{"formula": "Ag2AlGaSe4", "sg": "I-4", "xc": "GGA-PBEsol", "bulk modulus [GPa]": 61}
{"formula": "Co2TaAl", "sg": "P4/mmm", "xc": "r2SCAN meta-GGA", "bulk modulus [GPa]": 218}
{"formula": "BaFePtO6", "sg": "P-31c", "xc": "MACE-MPA-0 (machine-learned potential)", "bulk modulus [GPa]": 72}
{"formula": "SrMg5", "sg": "P6/mmm", "xc": "SevenNet-l3i5 (machine-learned potential)", "bulk modulus [GPa]": 29}
{"formula": "Ba3SiO", "sg": "Pm-3m", "xc": "DFT-LDA", "bulk modulus [GPa]": 49}
{"formula": "CoAlGe", "sg": "Imma", "xc": "MACE-MPA-0 (machine-learned potential)", "bulk modulus [GPa]": 127}
{"formula": "Ag7Au", "sg": "C2/m", "xc": "GGA-PBEsol", "bulk modulus [GPa]": 126}
{"formula": "Nb8Pb", "sg": "I4/mmm", "xc": "PET-OMAD-S (machine-learned potential)", "bulk modulus [GPa]": 142}
{"formula": "Cr2TaMoC4", "sg": "P2/m", "xc": "r2SCAN meta-GGA", "bulk modulus [GPa]": 275}
{"formula": "Co2Ga2Se5", "sg": "P-3m1", "xc": "rVV10", "bulk modulus [GPa]": 46}
{"formula": "Ti5Ir", "sg": "P4/mmm", "xc": "GGA-PBEsol", "bulk modulus [GPa]": 142}
{"formula": "TiIr2", "sg": "Cmmm", "xc": "HSE06 hybrid DFT", "bulk modulus [GPa]": 301}
{"formula": "Zn2SiTe4", "sg": "I-42m", "xc": "r2SCAN meta-GGA", "bulk modulus [GPa]": 34}
{"formula": "TlSeO2F", "sg": "P21/m", "xc": "SevenNet-0 (machine-learned potential)", "bulk modulus [GPa]": 10}
{"formula": "TaIrCo4", "sg": "F-43m", "xc": "r2SCAN meta-GGA", "remark": "doubtful", "bulk modulus [GPa]": 250}
{"formula": "CaCu2Al", "sg": "R-3m", "xc": "HSE06 hybrid DFT", "bulk modulus [GPa]": 55}
{"formula": "rock-salt HfN", "sg": "Fm-3m", "xc": "DFT-LDA", "bulk modulus [GPa]": 310, "experiment": "bulk modulus = 306 GPa (rock salt, from single-crystal elastic constants)"}
{"formula": "MoCoPt2", "sg": "P4/mmm", "xc": "MACE-MPA-0 (machine-learned potential)", "bulk modulus [GPa]": 258}
{"formula": "Cs2SO3", "sg": "P-3m1", "xc": "GGA-PBEsol", "bulk modulus [GPa]": 24}
{"formula": "Sr2CaHf3O9", "sg": "Pm", "xc": "MACE-MPA-0 (machine-learned potential)", "bulk modulus [GPa]": 158}
{"formula": "Ga3Al3P2Sb4", "sg": "Cm", "xc": "PET-OMAD-S (machine-learned potential)", "bulk modulus [GPa]": 57}
{"formula": "Hf4FeGa", "sg": "P4/mcc", "xc": "SevenNet-0 (machine-learned potential)", "bulk modulus [GPa]": 116}
{"formula": "ReCr8", "sg": "I4/mmm", "xc": "PET-OMat-S (machine-learned potential)", "bulk modulus [GPa]": 221}
{"formula": "ZrCu3S4", "sg": "P-43m", "xc": "GGA-PBEsol", "bulk modulus [GPa]": 37}
{"formula": "Mo4RhPt", "sg": "F-43m", "xc": "PET-OMat-S (machine-learned potential)", "bulk modulus [GPa]": 220}
{"formula": "Mg3MnO4", "sg": "Cmmm", "xc": "rigid-ion Morse (force field)", "bulk modulus [GPa]": 157}
{"formula": "In3Ga5P7Sb", "sg": "Pm", "xc": "PET-OMat-S (machine-learned potential)", "bulk modulus [GPa]": 60}
{"formula": "Sn5CdSe6", "sg": "C2/m", "xc": "MACE-MPA-0 (machine-learned potential)", "bulk modulus [GPa]": 47}
{"formula": "Ag2AuIn4", "sg": "C2/m", "case": "in the Pd2AuIn4 lattice", "xc": "SevenNet-l3i5 (machine-learned potential)", "bulk modulus [GPa]": 78}
{"formula": "Ga3BPAs2Sb", "sg": "P1", "xc": "PET-OMAD-S (machine-learned potential)", "bulk modulus [GPa]": 76}
{"formula": "Hf2N2Se", "sg": "P63/mmc", "xc": "r2SCAN meta-GGA", "bulk modulus [GPa]": 174}
{"formula": "UCd2P2O10", "sg": "C2/m", "xc": "GGA-PBEsol", "bulk modulus [GPa]": 73}